Task: estimate the r²SCAN result for Cs2RbScBr6 (space group Fm-3m, no. 225).
Answer: density 3.61 g cm⁻³, signed distance to the hull of all other phases (positive above) 22 meV per atom and cohesive energy 3.44 eV atom⁻¹

Task: estimate the r²SCAN result for CsTi2Po2O (space group P4/mmm).
Answer: density 6.75 g cm⁻³, signed distance to the hull of all other phases (positive above) 26 meV per atom, cohesive energy 4.36 eV atom⁻¹ and N(EF) 0.13 per eV per atom

Task: estimate the r²SCAN result for Cs2Mg4GeSb2 (space group I4/mmm).
Answer: density 4.02 g cm⁻³, signed distance to the hull of all other phases (positive above) 25 meV per atom and cohesive energy 2.50 eV atom⁻¹

Measurements on Cu2GeSe3 (tetragonal) find a density of 5.57 g/cm³ (experimental, not X-ray).
Q: What does r²SCAN give for Cu2GeSe3 (space group Cm)?
A: The density is 5.55 g cm⁻³, the signed distance to the hull of all other phases (positive above) is 77 meV per atom, the cohesive energy is 3.44 eV atom⁻¹ and the N(EF) is 0.34 per eV per atom.

In the lab, CoO (phase not stated) shows a density of 6.45 g/cm³ (cubic).
Q: What does r2SCAN+U give for hexagonal cobaltous oxide?
A: The density is 5.21 g cm⁻³ and the signed distance to the hull of all other phases (positive above) is -89 meV per atom.

Task: estimate the r2SCAN+rVV10 result for Cs2Ba2V3F12 (space group P-3, no. 147).
Answer: density 5.21 g cm⁻³, signed distance to the hull of all other phases (positive above) 38 meV per atom and cohesive energy 5.08 eV atom⁻¹

Q: What does r2SCAN+U give for MnV2O5 (space group P-1, no. 2)?
A: The density is 4.03 g cm⁻³ and the signed distance to the hull of all other phases (positive above) is 37 meV per atom.

In the lab, SrS (Fm-3m) shows a density of 3.643 g/cm³ and a cohesive energy of 212 kcal/mol (0 K).
Q: What does r²SCAN give for rock-salt strontium monosulfide (space group Fm-3m, no. 225)?
A: The density is 3.60 g cm⁻³ and the cohesive energy is 4.84 eV atom⁻¹.

Q: What does r²SCAN give for CsNb2O4 (space group Pmc21, no. 26)?
A: The density is 5.60 g cm⁻³, the signed distance to the hull of all other phases (positive above) is 22 meV per atom, the cohesive energy is 6.12 eV atom⁻¹ and the N(EF) is 0.36 per eV per atom.

Task: estimate the r2SCAN+U result for BiCoO(AsO4) (space group P-1, no. 2).
Answer: density 6.56 g cm⁻³ and signed distance to the hull of all other phases (positive above) -16 meV per atom

Q: What does r²SCAN give for Cu2Cd3O4Cl2 (space group I4/mmm, no. 139)?
A: The density is 6.52 g cm⁻³, the signed distance to the hull of all other phases (positive above) is 147 meV per atom and the cohesive energy is 3.23 eV atom⁻¹.

Task: estimate the PBE result for CsCl-type LiAu (space group Pm-3m).
Answer: density 11.09 g cm⁻³, cohesive energy 2.87 eV atom⁻¹ and N(EF) 0.24 per eV per atom

Q: What does r2SCANh give for K3Na2Lu7O13 (space group Pmn21, no. 31)?
A: The density is 7.45 g cm⁻³ and the signed distance to the hull of all other phases (positive above) is 35 meV per atom.

Task: estimate the r²SCAN result for CaAu2(CN)4 (space group P2/m, no. 10).
Answer: density 4.47 g cm⁻³ and cohesive energy 5.41 eV atom⁻¹

Q: What does r2SCAN+U give for LiNiFeV2O8 (space group P-1, no. 2)?
A: The density is 4.21 g cm⁻³ and the signed distance to the hull of all other phases (positive above) is 26 meV per atom.

Q: What does r²SCAN give for Lu2PbTe (space group R-3m, no. 166) (NSP calculation)?
A: The density is 9.83 g cm⁻³, the cohesive energy is 4.42 eV atom⁻¹ and the N(EF) is 0.14 per eV per atom.

Q: What does r²SCAN give for Y2Ir3Si5 (space group Ibam, no. 72)?
A: The density is 9.00 g cm⁻³, the signed distance to the hull of all other phases (positive above) is -43 meV per atom, the cohesive energy is 6.34 eV atom⁻¹ and the N(EF) is 0.33 per eV per atom.

Task: estimate the r2SCAN+rVV10 result for CuPt-ordered GaSb0.5As0.5.
Answer: density 5.48 g cm⁻³, signed distance to the hull of all other phases (positive above) 40 meV per atom and cohesive energy 3.26 eV atom⁻¹

Q: What does r²SCAN give for CaFeP2 (space group Cccm, no. 66)?
A: The density is 3.60 g cm⁻³, the signed distance to the hull of all other phases (positive above) is 129 meV per atom, the cohesive energy is 4.12 eV atom⁻¹ and the N(EF) is 0.23 per eV per atom.

Q: What does r2SCAN+U give for CrTaF8 (space group C2/c, no. 15)?
A: The density is 3.91 g cm⁻³ and the signed distance to the hull of all other phases (positive above) is 65 meV per atom.

In the lab, Cs3MnBr5 (I4/mcm) shows a density of 3.95 g/cm³ (Cs3CoCl5 type, X-ray density, X-ray powder diffraction).
Q: What does r2SCAN+U+rVV10 give for Cs3MnBr5 (space group I4/mcm, no. 140)?
A: The density is 4.10 g cm⁻³ and the signed distance to the hull of all other phases (positive above) is 13 meV per atom.

Task: estimate the r²SCAN result for ZnIn2SnN4 (space group Pm, no. 6).
Answer: density 6.69 g cm⁻³, signed distance to the hull of all other phases (positive above) 38 meV per atom and cohesive energy 3.63 eV atom⁻¹

Q: What does PBE give for CsBaPS4 (space group P21/m, no. 11)?
A: The density is 3.18 g cm⁻³, the signed distance to the hull of all other phases (positive above) is -63 meV per atom and the cohesive energy is 3.86 eV atom⁻¹.

Q: What does PBE give for BaI9 (space group Cm, no. 8)?
A: The density is 1.49 g cm⁻³ and the cohesive energy is 1.90 eV atom⁻¹.

Task: estimate the r2SCAN+U result for CrGeNbO6 (space group P42nm).
Answer: density 5.58 g cm⁻³

Q: What does r²SCAN give for Li4IrO4 (space group Pmmm, no. 47)?
A: The density is 4.94 g cm⁻³, the signed distance to the hull of all other phases (positive above) is 147 meV per atom and the cohesive energy is 4.32 eV atom⁻¹.

In experiments on PbAl2O4 (P21), the density is 5640 kg/m³.
Task: estimate the PBE result for PbAl2O4 (space group P1).
Answer: density 4.92 g cm⁻³, signed distance to the hull of all other phases (positive above) 33 meV per atom and cohesive energy 5.62 eV atom⁻¹

Q: What does r2SCAN+rVV10 give for Li10Tl2S7 (space group Pmm2, no. 25)?
A: The density is 3.44 g cm⁻³, the signed distance to the hull of all other phases (positive above) is 38 meV per atom and the cohesive energy is 3.46 eV atom⁻¹.

Experiment gives CuScSe2 (trigonal, P-3) a density of 5.39 g/cm³ (X-ray).
Task: estimate the r²SCAN result for CuScSe2 (space group P3m1, no. 156).
Answer: density 5.29 g cm⁻³, signed distance to the hull of all other phases (positive above) 12 meV per atom and cohesive energy 4.53 eV atom⁻¹

Q: What does r2SCAN+D4 give for B2P6S12 (space group P-1, no. 2)?
A: The density is 2.16 g cm⁻³.

Q: What does r²SCAN give for HfTaWB6 (space group P-6m2)?
A: The density is 12.20 g cm⁻³, the cohesive energy is 7.21 eV atom⁻¹ and the N(EF) is 0.34 per eV per atom.

Task: estimate the r2SCAN+rVV10 result for Ta2NiOsSe (space group P4/nmm, no. 129).
Answer: density 14.07 g cm⁻³, signed distance to the hull of all other phases (positive above) 155 meV per atom, cohesive energy 6.96 eV atom⁻¹ and N(EF) 0.68 per eV per atom